{"formula": "C", "sg": "Fd-3m", "case": "Ga on C's site, charge +1, spin 1, about C3v symmetry, nucleus: C with 4 C at 1.51 to 1.56 Å, 1.51 Å from the atom with the most spin, mean of 6 alike", "xc": "DFT-HSE06", "remark": "probably depends on the cell's size", "principal ¹³C hyperfine value (smallest in size) [MHz]": 0.08, "principal ¹³C hyperfine value (middle in size) [MHz]": -4.69, "principal ¹³C hyperfine value (largest in size) [MHz]": -6.10, "core-polarization part of the isotropic ¹³C hyperfine coupling [MHz]": -1.83}